CdIn₂O₄ [No. 141], In-site Nb, 1-in-8 replacement by HSE06 hybrid DFT (remark: doubtful: the moment doesn't fit the electron count, so bands are partly filled on this k-mesh) → calculated width of the largest electronic gap close to EF 2.390 eV, calculated energy gap between occupied and unoccupied states 0.000 eV, net spin magnetization integrated over the cell 1.25 μB, largest atomic spin magnetic moment 0.816 μB
Cd₅Hg₃Te₈ [No. 81] by MS0 → calculated width of the largest electronic gap close to EF 0.219 eV, calculated energy gap between occupied and unoccupied states 0.219 eV